Simulation summary

| compound | system | functional | remark | result |
|---|---|---|---|---|
| alpha-cristobalite SiO$_{2}$ (101) surface, single silanol coverage 4.9 /nm² | reaction O-Co(C5H5)* + H2O + H2O → O-Co(OH)* + CpH + H2O (co-reactant's ligand exchange; following O-H* + CoCp2 → O-Co(C5H5)* + CpH; the grafted Co is bonded to one O and one OH of the surface), 1.63 nm² simulation cell | ωB97M-V//r2SCAN+rVV10 | r2SCAN+rVV10 missed its lab check on barriers; a spin crossing wasn't calculated; the reference surface isn't in its lowest form; the reference surface relaxed to a lower form | activation barrier (from the adsorbed state) 2.03 eV; transition-state energy (relative to the separated reactants) 0.56 eV; reverse barrier (from the adsorbed products) 0.75 eV; overall barrier (largest rise from any state to a later one, desorption included) 2.03 eV |
| Si(100)-2×1 with the dangling bond of every dimer atom saturated by one H | etch step (*Si)2(*SiH)CH + HCl(g) → (*Si)(*SiH)CH2 + *SiCl (HCl breaking the C-Si back bond; C in place of the reacting Si atom), lateral cell size: 1.18 nm² | RPBE//r2SCAN+rVV10 | r2SCAN+rVV10 missed its lab check on barriers | activation barrier (from the adsorbed state) 1.47 eV; transition-state energy (relative to the separated reactants) 1.60 eV; reverse barrier 1.26 eV; overall barrier (largest rise from any state to a later one) 1.60 eV |
| Cu$_{2}$O(100) slab with 5.6 bridge-bonded OH per nm² (native Cu oxide model) | reaction CoCp(CO)2 → Co(C5H5)(CO)* + CO (CoCp(CO)2 = dicarbonyl(cyclopentadienyl)cobalt), 1.43 nm² periodic slab model | optB88-vdW//r2SCAN+rVV10 | r2SCAN+rVV10 missed its lab check on barriers; a structure isn't fully relaxed | activation barrier (from the adsorbed state) 1.19 eV; transition-state energy (relative to the separated reactants) 0.36 eV |
| beta-Si$_{3}$N$_{4}$ (0001) with 6.0 OH and 6.0 NH groups per nm² | reaction N-H* + Mo(NMe2)4 → N-Mo(NMe2)3* + HNMe2 (Mo(NMe2)4 = tetrakis(dimethylamido)molybdenum), 1.50 nm² periodic slab model | rev-vdW-DF2//r2SCAN+rVV10 | r2SCAN+rVV10 missed its lab check on barriers; a higher saddle may lie on the way; an unconfirmed saddle; its electronic state is in doubt; the slab has a lower form | activation barrier (from the adsorbed state) 1.27 eV; transition-state energy (relative to the separated reactants) 0.47 eV |
| amorphous HfO2 with 6.7 OH per nm² | reaction C3H9OSi* + H2O → C3H10OSi + OH* at a full inhibitor layer of (dimethylamino)trimethylsilane (bound by SiMe3(NMe2) + H* → SiC3H9* + C2H7N; 2.5 per nm²), 1.19 nm² cell | HSE06-D3(BJ)//r2SCAN+rVV10 | r2SCAN+rVV10 missed its lab check on layers' densities and losses; one patch of a glass that a learned potential made | activation barrier (from the adsorbed state) 1.09 eV; transition-state energy (relative to the separated reactants) 0.21 eV; reaction energy (from the separated reactants to the adsorbed products) -0.12 eV; reaction energy (from the separated reactants to the separated products) 0.62 eV; desorption energy of the gaseous product 0.74 eV |
| β-ZrF4(-111) | ligand transfer F* + HCl → Cl* + HF, which hands Cl to a top Zr atom (originally bonded to 6 F), 1.80 nm² cell | ωB97M-V//r2SCAN+rVV10 | r2SCAN+rVV10 missed its lab check on barriers | activation barrier (from the adsorbed state) 0.70 eV; transition-state energy (relative to the separated reactants) 0.31 eV; reverse barrier (from the adsorbed products) 0.17 eV; overall barrier (largest rise from any state to a later one, desorption included) 0.70 eV |
| 2×1-reconstructed Ge(100) with both atoms of each dimer terminated by one H apiece | reaction Ge-H* + SiMe3(NMe2) → Ge-SiMe3* + HNMe2 (SiMe3(NMe2) = (dimethylamino)trimethylsilane), 1.28 nm² periodic slab model | HSE06-D3(BJ)//r2SCAN+rVV10 | r2SCAN+rVV10 missed its lab check on barriers | activation barrier (from the adsorbed state) 0.79 eV; transition-state energy (relative to the separated reactants) 0.19 eV |
| a-La$_{2}$Si$_{2}$O$_{7}$ | reaction La-O + H2O → La-OH + H-O of one molecule with one La-O bond, one scissile bond of 2.16 Å selected for a low-lying transition state, with 6 O around the target La and 3 La around the leaving O, whose other bonds are at 127° and 138° to it | PBE0-D3(BJ) on r2SCAN+rVV10 geometries | barely checked against measurements; a learned potential made the glass; other bonds change too; probably about 0.2 eV too low, to judge by coupled cluster on molecules; the search is unsure in glasses with a metal; the attacked bond doesn't fully break; a higher saddle may lie on the way | activation barrier (from the molecule's lowest state beside the bond) 0.68 eV |